First-principles data

ordered MgS₀.₂₅Te₀.₅Se₀.₂₅ (space group Pm) was studied in LDA+SOC, where its bulk modulus equals 45 GPa.

Y6As2PSb3 (space group C2/m) was studied in MACE-MPA-0 (machine-learned potential), where its bulk modulus equals 67 GPa.

PbTiSr₂O₆ (space group Fm3̄m) was studied in MACE-MPA-0 (machine-learned potential), where its bulk modulus equals 139 GPa.

Within PET-MAD-S 1.6 (machine-learned potential), Cu₄NbMg (space group F4̄3m) is found to have a bulk modulus of 139 GPa.

Within r²SCAN, HfLu₂MgO₆ (space group R3̄) is found to have a bulk modulus of 128 GPa.

Within rVV10, Ga₃Cu₃S₃Te₂Se (space group P31m) is found to have a bulk modulus of 31 GPa.

Within GGA-PBEsol, AuVTi₂ (space group P4₂/mmc) is found to have a bulk modulus of 172 GPa.

Within HISS, ordered Ga₀.₂₅Al₀.₇₅P₀.₇₅Sb₀.₂₅ (space group Amm2) is found to have a bulk modulus of 83 GPa.